Within r2SCAN, the (10-10) MgZnO2 surface [R-3m] (3.5 Å film) is found to have an E_vac − E_VBM of 5.60 eV.

The (001) surface of NiNbO4 [P2/c] (9.9 Å film) was studied in r2SCAN+rVV10, where its E_vac − E_VBM equals 7.57 eV.

Within PBE, the (1 1 0) Na4H3F surface [P4/mmm] (9.6 Å film) is found to have an E_vac − E_VBM of 4.32 eV.

A sheet of GeBi2Te4 [R-3m] (2 layers) was studied in r2SCAN, where its E_vac − E_VBM equals 5.09 eV.

Within LDA, an isolated sheet of MoSeTe [P6_3mc] (3 layers) (remark: doubtful) is found to have an E_vac − E_VBM of 3.96 eV.

The (0001) surface of α-quartz SiO2 [P3121] (5.4 Å film) was studied in PBE+D3, where its E_vac − E_VBM equals 8.33 eV. Experiment gives SiO2 (amorphous) an ionisation energy of 9.4 eV.

the (1 1 0) indium antimonide-I surface (11.7 Å film) was studied in PBE, where its E_vac − E_VBM equals 4.53 eV. Measurements on it find an ionisation energy of 4.77 eV (single crystal, (110) face, photoelectric threshold).

the (0 1 0) GaAlB2N4 surface [Cm] (4.2 Å film) was studied in HSE06@PBE (remark: doubtful: differences from other cells or methods may come from unequal k-meshes, smearings or other settings), where its E_vac − E_VBM equals 6.23 eV.